First-principles data

At the LDA level, CaCdAsI in P-6m2, no. 187 shows a calculated band gap of 0.00 eV.